the anatase hafnium dioxide(100) surface (I41/amd) (4.0-Å-thick slab) was studied in HSE06@PBE, where its electron affinity χ equals 2.4 eV. As measured, HfO2 (phase not stated) has an electron affinity of 2.5 eV. A 2D sheet of SnPbO2 (Imma) (1 ML) was studied in rev-vdW-DF2, where its electron affinity χ equals 2.4 eV. the Ag2KAsO4(100) surface (I-42m) (14.7-Å-thick slab) was studied in r²SCAN+D4, where its electron affinity χ equals 4.5 eV. The (100) surface of ZrO2 (zirconium oxide) (P42/nmc) (5.4-Å-thick slab) was studied in GGA-PBEsol, where its electron affinity χ equals 2.2 eV. In experiments on ZrO2 (phase not stated), the electron affinity is 2.07 eV.